First-principles data

DFT (r2SCAN) predicts that Ni-site W (WNi) in L12 SnNi₃ (on 1 of 24 sublattice sites) has an a of 3.712 angstrom, an average of the 12 shortest interatomic distances from the doping site of 2.652 angstrom and a change in cell volume per atom of 1.957 %.

hybrid DFT (HSE06) predicts that S-site Se (SeS) (site 2 of 3) in CuY₃GeS₇ in P6₃, #173 (on 1 of 28 sublattice sites) has a calculated largest eigenvalue gap in the neighborhood of the Fermi level of 2.803 eV and a calculated ε(lowest unoccupied) − ε(highest occupied) of 2.803 eV. As measured, undoped CuY3GeS7 (hexagonal, P63) has a band gap of 2.12 eV (approximate).